Simulation summary

Task: estimate the r2SCAN+U result for Fe4O5 (Cmcm).
Answer: mass per unit volume 5.57 g/cm³ and energy above the convex hull of competing phases 61 meV/atom

Task: estimate the DFT-r2SCAN result for Rh2Si3Bi (P21/m).
Answer: mass per unit volume 7.68 g/cm³, energy above the convex hull of competing phases 97 meV/atom, cohesive energy per atom 5.01 eV/atom and DOS at E_F 0.27 per eV per atom

Q: What does DFT-r2SCAN give for HfTaBC (Cmcm)?
A: The mass per unit volume is 13.25 g/cm³, the energy above the convex hull of competing phases is 68 meV/atom, the cohesive energy per atom is 7.95 eV/atom and the DOS at E_F is 0.18 per eV per atom.

Q: What does r2SCAN+U give for NiTiO3 (R3c)?
A: The mass per unit volume is 5.08 g/cm³ and the energy above the convex hull of competing phases is 10 meV/atom.
In experiments on NiTiO3 (R-3), the density is 5.097 g/cm³.

Task: estimate the DFT-r2SCAN result for alpha-WC.
Answer: mass per unit volume 15.61 g/cm³, energy above the convex hull of competing phases -172 meV/atom, cohesive energy per atom 7.97 eV/atom and DOS at E_F 0.14 per eV per atom
As measured, WC (P-6m2) has a density of 15.72 g/cm³ (hexagonal) and a cohesive energy of 376 kcal/mol.

Task: estimate the DFT-r2SCAN result for CrAgIn8 (P4/nmm).
Answer: mass per unit volume 7.51 g/cm³, cohesive energy per atom 2.54 eV/atom and DOS at E_F 0.37 per eV per atom

Task: estimate the DFT-r2SCAN result for InMoO3 (P-1).
Answer: mass per unit volume 7.07 g/cm³, energy above the convex hull of competing phases 144 meV/atom and cohesive energy per atom 5.05 eV/atom

Q: What does DFT-r2SCAN give for Mn3AsPo2 (P6_3/mmc)?
A: The mass per unit volume is 7.74 g/cm³, the cohesive energy per atom is 3.07 eV/atom and the DOS at E_F is 0.364 per eV per atom.

Q: What does DFT-r2SCAN give for BiGeS4 (P2_12_12)?
A: The mass per unit volume is 4.23 g/cm³, the energy above the convex hull of competing phases is 28 meV/atom and the cohesive energy per atom is 3.35 eV/atom.

Task: estimate the DFT-r2SCAN result for Cu3ZrO4 (Pm-3m).
Answer: mass per unit volume 7.00 g/cm³, energy above the convex hull of competing phases 361 meV/atom, cohesive energy per atom 5.02 eV/atom and DOS at E_F 0.33 per eV per atom

Task: estimate the DFT-r2SCAN result for Y9C (R-3m).
Answer: mass per unit volume 4.42 g/cm³, energy above the convex hull of competing phases 4 meV/atom, cohesive energy per atom 4.59 eV/atom and DOS at E_F 0.71 per eV per atom

Task: estimate the r2SCAN+rVV10 result for YAgTa2Te6 (Cm).
Answer: mass per unit volume 7.50 g/cm³, energy above the convex hull of competing phases 157 meV/atom, cohesive energy per atom 4.46 eV/atom and DOS at E_F 0.35 per eV per atom